## ring Si(OH)2O(SiH2O)2 (cluster model of strained SiO2), Si-O bond of Si(OH)2-O, hydrolysis in water assisted by NH3, 3 additional explicit waters, etchant concentration 1 mol/L, associative mechanism, alternative to the lowest-energy path located
ωB97M-V/SMD//B3LYP-D4 results
remark: this method missed its lab check
Gibbs energy barrier at 25 °C (largest rise from the reactants or any minimum reached first): 53.3 kJ/mol

## silicon–carbon bond rupture by HF together with a second HF in water for the Si(OSiH3)2(OH)–CH3 cluster representing a low-k organosilicate, reactants plus 3 explicit H2O, preformed etchant complex conc. 1 M, associative mechanism
ωB97M-V/C-PCM//B3LYP-D4 results
remark: this method missed its lab check
Gibbs energy barrier at 25 °C (largest rise from the reactants or any minimum reached first): 184.2 kJ/mol
log10 of the Eyring rate per bond in s⁻¹ (25 °C, 1 mol/L of preassociated etchant): -19.5

## aqueous H2O2 oxidation of the Si-H bond of SiH(NH2)2-H, a model cluster for H-rich nitride or polysilazane, 3 more waters included explicitly, 1 mol dm⁻³ etchant, oxidation proceeds stepwise
LC-ωPBE-D3(BJ)/SMD//B3LYP-D4 results
remark: this method missed its lab check
Gibbs energy barrier at 25 °C (largest rise from the reactants or any minimum reached first): 78.5 kJ/mol
log10 of the Eyring rate per bond in s⁻¹ (25 °C, 1 mol/L of etchant): -1.0

## water-induced Si–Si bond scission in the Si(SiH3)(OH)2-SiH3 cluster model of silicon in aqueous solution, 1 further explicit water, in pure water, an alternative to the lowest path found, direct path with no adduct
r2SCAN-D4/SMD//B3LYP-D4 results
remark: this method missed its lab check
Gibbs energy barrier at 25 °C (largest rise from the reactants or any minimum reached first): 111.3 kJ/mol